Calculated properties

According to DFT-r2SCAN, BaSr2CaTe4 [P2/m] (-0.5% biaxial strain in the (100) plane) has an atomic volume of 38 Å3/atom.
At the DFT-HSE06 level, eta-manganese(II) nitride [I4/mmm] (+1.5% (001) biaxial strain) shows an atomic volume of 12 Å3/atom.
According to PET-OMAD-S (machine-learned potential), Au5Pt [P4/mmm] has an atomic volume of 17 Å3/atom.
According to PET-OMAD-S+D3(BJ) (machine-learned potential), LaSI [R-3m] has an atomic volume of 32 Å3/atom.